At the ωB97X-D3(BJ) level, gaseous PhNO2 (name: nitrobenzene) shows a N-O bond length of 1.213 Å, a N-C bond length of 1.483 Å, a C-C bond length of 1.392 Å and a C-H bond length of 1.090 Å.

According to ωB97X-D3(BJ), gaseous PhNO2⁺ (doublet, cation of: nitrobenzene) has a N-O bond length of 1.205 Å, a N-C bond length of 1.493 Å, a shortest C-C bond length of 1.384 Å, a longest C-C bond length of 1.452 Å and a C-H bond length of 1.095 Å.